DFT results

r2SCAN gives a random alloy of ZnAl0.5Ga1.5O4 [Fd-3m] a mean nearest-neighbor Al–O bond distance of 1.92 Å and a mean nearest-neighbor Ga–O bond distance of 1.99 Å.
r2SCAN+rVV10 with HSE06 band edges predicts that O replacing Se (O_Se) in Al2Se3 [Cc, monoclinic] (site 4a at 0.14 0.42 0.36, in the growth that favours it most) (remark: further charges may be stable) has a defect formation energy at mid-gap of 0.84 eV.
HSE06 predicts that the (100) facet of Cs2MgCl4 [Pnma, orthorhombic] (outermost layer Cs, subsurface 2 Cl, Cl, Mg and Cs, from the bulk band edges) has an electron affinity of 1.34 eV.
HSE06 gives a random solid solution of Ag0.125Cu0.875AlSe2 [I-42d, tetragonal] a calculated electronic band gap of 2.25 eV.
r2SCAN with HSE06 band edges predicts that a Si vacancy (V_Si) in CdSiAsP [I2_12_12_1, orthorhombic] (in the growth that favours it most) (remark: further charges may be stable) has a defect formation energy at mid-gap of 2.03 eV.
r2SCAN predicts that Sr replacing Hf neighboring Sc replacing Hf (Sr_Hf–Sc_Hf) in HfZrO4 [Pc, monoclinic] (an ordered alloy) (remark: the host may rearrange around Sc_Hf–Sr_Hf(+1)) has a trap level Et − Ev (0/+1) of 0.01 eV.
r2SCAN+rVV10 with HSE06 band edges gives F replacing Te (F_Te) in Ag2Al2TeSe3 [C2, monoclinic] (in the growth that favours it most) a defect formation energy of the +1 charge state for EF at the valence band edge of 0.87 eV, a defect formation energy of the 0 charge state for EF at the valence band edge of 2.78 eV, a defect formation energy of the -1 charge state for EF at the valence band edge of 3.70 eV and a defect formation energy of the -2 charge state for EF at the valence band edge of 6.65 eV.
r2SCAN predicts that the (100) facet of SrNb8O14 [Pbam, orthorhombic] (outermost layer 3 O (out of 4 O), subsurface O (out of 4 O), 4 Nb, SrO6, 4 Nb, 4 O and 4 O) has a mean of the two principal surface stresses (tension positive) of -2.3 N/m.
r2SCAN with HSE06 band edges gives N on S's site in DyPS4 [I41/acd] (site 32g at 0.07 0.0 0.84) a zero-phonon line for electron capture in charge state 0 of 2.36 eV, a lattice relaxation energy for electron capture by the 0 charge state of 0.79 eV, an average vibrational quantum for electron capture by a centre of charge 0 of 29 meV, a lower limit on the Huang–Rhys factor for electron capture by a center of charge 0 of 27.0, a classical barrier for electron capture by multiphonon emission at a center of charge 0 of 0.77 eV and a peak photon energy emitted if electron capture by the 0 charge state is radiative of 1.57 eV.
r2SCAN gives the (100) facet of La2Rh6B [Fm-3m, cubic] (outermost layer Rh4B, subsurface La2Rh2) a workfunction of 5.09 eV.
r2SCAN with HSE06 band edges gives Sb replacing Se (Sb_Se) in Cu3PSe4 [Pmn2_1, orthorhombic] (site 4b at 0.24 0.66 0.62, in the growth that favours it most) a defect formation energy of the 0 charge state for EF at the valence band edge of 1.99 eV and a defect formation energy of the -1 charge state for EF at the valence band edge of 2.17 eV.
r2SCAN+rVV10 with HSE06 band edges predicts that Li replacing Hg (Li_Hg) in HgCd3Se4 [Pmn2_1, orthorhombic] (in the growth that favours it most) has a defect formation energy of the +1 charge state for EF at the valence band edge of 1.43 eV, a defect formation energy of the 0 charge state for EF at the valence band edge of 0.84 eV and a defect formation energy of the -1 charge state for EF at the valence band edge of 0.89 eV.